GeSi5N8 (No. 82), under an applied pressure of 12 GPa
functional: GFN1-xTB (tight binding)
theoretical direct gap E_g,dir: 4.683 eV